Computed values

[HSE06 hybrid DFT] monoclinic Cs3RbAg2Bi2 in Pm, #6: E_form = -0.39 eV atom⁻¹
[PET-OMat-S+D3(BJ) (machine-learned potential)] Be3Zn3SeTe5 in P3m1, I substituting for Te (site 5 of 5), 1 in 15: substitution energy = 0.52 eV
[HSE03] monoclinic ZrSn3Se8 in P2/m, #10: calculated band gap = 0.55 eV
[sX-LDA] tetragonal Zn2SiSe4 in I-42d, #122: calculated band gap = 1.95 eV
[DFT-LDA] monoclinic PtPd6Au2 in C2/m, #12: calculated band gap = 0.00 eV
[MS1] tetragonal Fe2NiPt in P4/mmm, #123: magnetic moment = 1.72 μB/atom
[HSE06 hybrid DFT] tetragonal VPd9Zn2 in P4/mmm, #123, neutral Zn vacancy, 48-atom supercell, elemental reference states (remark: doubtful: it includes the strain energy of another functional's geometry): defect formation enthalpy ΔH_f = 2.97 eV
[PET-OMAD-S+D3(BJ) (machine-learned potential)] monoclinic Rb2ZrCl4Br2 in C2/m, #12, (010) face, 14.5 Å thick film (remark: doubtful): surface energy γ = 0.24 J/m²
[r²SCAN+D3(BJ)] trigonal SrH2S2 in P-3m1, #164, ultrathin sheet, 2-layer-thick film (remark: doubtful: two programs disagree under rVV10): CBM effective mass = 0.70 m₀
[r2SCAN meta-GGA] tetragonal Mg5Hf3 in P4/mmm, #123, (110) face, 8.8 Å thick film: calculated band gap = 0.00 eV
[optB88-vdW] La2GaAlSi4 in Amm2: calculated band gap = 0.00 eV
[HSE06 hybrid DFT] Mg4NiAu2 in R-3m, neutral Au-on-Ni antisite, 28-atom cell: average DOS within approximately ±0.4 eV of the Fermi level = 0.280 states/eV per atom
[B3PW91] KNa7O4 in P3m1: calculated band gap = 2.13 eV
[DFT (PBEsol)] Ti3Pt in Pm-3n, Pb substituting for Ti, 1 in 24: average DOS within approximately ±0.4 eV of the Fermi level = 1.136 states/eV per atom
[r²SCAN+SOC] Zr6GaBi2 in P-62m, neutral Bi vacancy, 27-atom cell, from the pure elements (remark: doubtful: it includes the strain energy of another functional's geometry): defect formation enthalpy ΔH_f = 3.97 eV
[r2SCAN meta-GGA] hexagonal CsLuTe2 in P63/mmc, #194, (11-20) face, 11.0 Å thick film: electron affinity (EA) = 2.40 eV